## wurtzite AlN, Ni dopant on an Al site, charge +1, spin 1, about C3v symmetry, nucleus: Al with 4 N at 1.89 Å, 5.03 Å from the atom with the most spin
HSE06 results
remark: may be spin-contaminated; the isotropic part lacks core polarization
smallest-magnitude principal value of the ²⁷Al hyperfine tensor: -1.47 MHz
intermediate-magnitude principal value of the ²⁷Al hyperfine tensor: -1.59 MHz
principal ²⁷Al hyperfine coupling of largest magnitude: -1.59 MHz

## alpha-Al2O3 (R-3c, #167), Li dopant on an Al site, charge -1, spin 1/2, about C1 symmetry, nucleus: Al with 6 O at 1.86 to 1.95 Å, 1.92 Å from the atom with the most spin
HSE06 results
remark: the isotropic part lacks core polarization
smallest-magnitude principal value of the ²⁷Al hyperfine tensor: -14.9 MHz
intermediate-magnitude principal value of the ²⁷Al hyperfine tensor: -17.9 MHz
principal ²⁷Al hyperfine coupling of largest magnitude: -18.1 MHz